Calculated properties

A neutral Ta vacancy (site 3 of 3) in Ta5WAl2C4 (P-3m1) (48-atom cell) was studied in GGA-PBEsol, where its N(E) within ~0.4 eV of EF equals 0.362 states/eV per atom. Mg2LaPd (Cmcm) was studied in GGA-PBEsol, where its N(E) within ~0.4 eV of EF equals 0.590 states/eV per atom, its G_VRH equals 26.23 GPa, its E_VRH equals 68.46 GPa, its Poisson's ratio νH in the Hill approximation equals 0.305, its speed of sound (longitudinal, polycrystalline) equals 4.200 km/s and its S-wave velocity of the polycrystalline material equals 2.225 km/s. Within r2SCAN meta-GGA, F substituting for O (site 4 of 4) in K2H2Co3V2O10 (C2/m) (1 in 20) (remark: doubtful) is found to have a N(E) within ~0.4 eV of EF of 0.065 states/eV per atom, a spin polarisation near the Fermi level of -99.67 %, a M_tot per cell of 17 Bohr magnetons and a largest on-site spin moment of 2.618 Bohr magnetons. Within HSE06 hybrid DFT, a neutral Mg monovacancy (site 1 of 3) in monoclinic Mg9LaY2 (C2/m, no. 12) (36-atom simulation cell) is found to have a N(E) within ~0.4 eV of EF of 0.727 states/eV per atom. Within r2SCAN meta-GGA, rhombohedral Ca4Pt2Pd (R-3m, no. 166) is found to have a N(E) within ~0.4 eV of EF of 0.306 states/eV per atom, a G_VRH of 25.86 GPa, an E_VRH of 67.39 GPa, a C11 of 90.12 GPa, a C12 of 41.75 GPa and a C13 of 41.35 GPa. Within GGA-PBEsol, NbO2 (Cmcm) is found to have a N(E) within ~0.4 eV of EF of 0.423 states/eV per atom. monoclinic Ti2CoCu3Al2 (Pm, no. 6) was studied in HISS, where its N(E) within ~0.4 eV of EF equals 0.397 states/eV per atom. tetragonal Sc2PAs (P4/mmm, no. 123) was studied in v2-sregTM, where its N(E) within ~0.4 eV of EF equals 0.125 states/eV per atom. Pb incorporated on the Ag sublattice in cubic CaYAgCu (F-43m, no. 216) (substituted fraction x = 1/8) was studied in r2SCAN+rVV10+SOC, where its N(E) within ~0.4 eV of EF equals 0.630 states/eV per atom. Within GGA-PBEsol, a neutral Ti monovacancy (next to 3 C and 3 N) in rhombohedral Ti3Cr2C2N3 (R-3m, no. 166) (40-atom simulation cell) is found to have a N(E) within ~0.4 eV of EF of 0.501 states/eV per atom, a spin polarisation near the Fermi level of 14.08 %, a M_tot per cell of 6.521 Bohr magnetons and a largest on-site spin moment of 1.439 Bohr magnetons. hexagonal SrRh6GeAs3 (P-6m2, no. 187) was studied in DFT-LDA, where its N(E) within ~0.4 eV of EF equals 0.470 states/eV per atom. Within HLE17, In incorporated on the Pb sublattice in cubic Ba4ScPb3O12 (Im-3m, no. 229) (substituted fraction x = 1/6) is found to have a N(E) within ~0.4 eV of EF of 0.791 states/eV per atom. Ge substituting for Si (site 2 of 3) in VNi2Si3 (R3m) (1 in 12) was studied in HSE06 hybrid DFT, where its N(E) within ~0.4 eV of EF equals 0.314 states/eV per atom. Within WC, hexagonal Pd2Ge (P-62m) is found to have a N(E) within ~0.4 eV of EF of 0.252 states/eV per atom. Within r2SCAN+SOC, trigonal TiMoSi3C5 (P3m1, no. 156) is found to have a N(E) within ~0.4 eV of EF of 0.317 states/eV per atom. Within OFR2, a neutral Pd vacancy (4-fold site) in Sr2PtPd3Ga4 (P-4m2) (30-atom cell) is found to have a N(E) within ~0.4 eV of EF of 0.485 states/eV per atom. Within MS0, neutral O at an interstitial site in L12 CrNi3 (Pm-3m, no. 221) (32-atom simulation cell) is found to have a N(E) within ~0.4 eV of EF of 0.915 states/eV per atom, a spin polarisation near the Fermi level of 46.19 %, a M_tot per cell of 21.12 Bohr magnetons and a largest on-site spin moment of 2.801 Bohr magnetons. Ir incorporated on the Cr sublattice in C11b Cr2Al (I4/mmm, no. 139) (substituted fraction x = 1/18) was studied in r2SCAN meta-GGA, where its N(E) within ~0.4 eV of EF equals 0.651 states/eV per atom. Within r2SCAN meta-GGA, beta-Ti3Au (Pm-3n, no. 223) (remark: doubtful: the average over energy may be far from the value at the Fermi level itself, and can even change the other way) is found to have a N(E) within ~0.4 eV of EF of 1.002 states/eV per atom. A neutral Al vacancy in Y2Fe3Al (P63/mmc) (36-atom cell) was studied in r2SCAN meta-GGA, where its N(E) within ~0.4 eV of EF equals 0.996 states/eV per atom, its spin polarisation near the Fermi level equals -46.40 %, its M_tot per cell equals 35.68 Bohr magnetons and its largest on-site spin moment equals 2.748 Bohr magnetons. Within r2SCAN+rVV10, Rb incorporated on the Ba sublattice (next to 2 Ag and 10 Ga) in orthorhombic Ba2AgGa3 (Fmmm, no. 69) (substituted fraction x = 1/8) is found to have a N(E) within ~0.4 eV of EF of 0.646 states/eV per atom. Hg incorporated on the Au sublattice in hexagonal Au3Ag3Al2 (P-62m, no. 189) (substituted fraction x = 1/9) was studied in HSE06 hybrid DFT, where its N(E) within ~0.4 eV of EF equals 0.194 states/eV per atom. tetragonal Sc5Sb4Se (I4/m, no. 87) was studied in HSE06 hybrid DFT, where its N(E) within ~0.4 eV of EF equals 0.253 states/eV per atom. P incorporated on the S sublattice in triclinic Sc3Te2S2 (P-1, no. 2) (substituted fraction x = 1/10) was studied in GGA-PBEsol, where its N(E) within ~0.4 eV of EF equals 0.287 states/eV per atom. orthorhombic MgLu3Rh3Cu2 (Amm2, no. 38) was studied in r2SCAN meta-GGA, where its N(E) within ~0.4 eV of EF equals 0.416 states/eV per atom. Within r2SCAN+rVV10, Bi incorporated on the Te sublattice (site 3 of 4) in orthorhombic TiMo3Te8 (Pmm2, no. 25) (substituted fraction x = 1/16) is found to have a N(E) within ~0.4 eV of EF of 0.388 states/eV per atom. Within HSEsol, neutral Ga on the Sc site (next to 2 Ga, 1 Se and 3 Te) in monoclinic Sc4GaTe2Se (P2/m, no. 10) (32-atom simulation cell) is found to have a N(E) within ~0.4 eV of EF of 0.298 states/eV per atom. Within HSE06 hybrid DFT, Cr incorporated on the Mo sublattice (site 1 of 2) in tetragonal Nb4WMo3 (P4/mmm, no. 123) (substituted fraction x = 1/12) is found to have a N(E) within ~0.4 eV of EF of 0.606 states/eV per atom. Within HISS, a neutral Pt monovacancy in tetragonal CaPdPtGe2 (I-4m2, no. 119) (25-atom simulation cell) is found to have a N(E) within ~0.4 eV of EF of 0.374 states/eV per atom. monoclinic Fe3Pt4Ni2 (C2/m, no. 12) was studied in r2SCAN meta-GGA, where its N(E) within ~0.4 eV of EF equals 0.660 states/eV per atom, its spin polarisation near the Fermi level equals -55.63 % and its largest on-site spin moment equals 3.332 Bohr magnetons. trigonal Zr6FeSi2 (P31m, no. 157) was studied in r2SCAN+SOC, where its N(E) within ~0.4 eV of EF equals 1.009 states/eV per atom. Within GGA-PBEsol, Hf5Ti2C7 (P-1) is found to have a N(E) within ~0.4 eV of EF of 0.157 states/eV per atom.